RuO4 in C2/c, +2% biaxial strain in the (001) plane, other dimensions held | r2SCAN+D3(BJ) | energy relative to the unstrained structure: 0.658 meV per atom | ⟨σ∥⟩ (tension positive): 0.683 GPa